DFT results

Si(001)-2×1 surface without adsorbates, band of the Si-H stretch of SiH bonded to three Si (one mode per cell) at the reacting site after the step SiH2Cl2(g) → SiHCl2* + H* (at the two atoms of one dimer (bare Si and bare Si)), 2.4 nm² cell by rev-vdW-DF2 (remark: the product may have lower forms) => bond length averaged over the stretching bonds 1.505 Å